With r²SCAN+rVV10, we obtain for Fm-3m Au(110) on Fd-3m Y2Ti2O7(110) (remark: this method failed a lab check: work of separation) a work per unit area to separate the interface into two free surfaces of 0.69 J/m^2. With r²SCAN+rVV10 with HSE06 band edges, we obtain for the cubic MgAu(110)/cubic Co₃O₄(110) contact (remark: this method failed a lab check: a barrier's change between two metals on one substrate) an n-type Schottky barrier height of 1.36 eV and a p-type Schottky barrier height of 1.84 eV. Calculations on the tetragonal CuGaSe₂(110)/chalcopyrite MgGeP₂(110) interface with r²SCAN+rVV10 yield a reversible work per unit area to separate the interface into two free surfaces of 1.55 J/m^2, a closest atomic contact across the interface of 2.22 Å and an interfacial dipole of 0.20 eV. Calculations on Sc5Si3 on F-terminated diamond(111) with r2SCAN yield an interfacial energy γ of -4.39 J/m^2.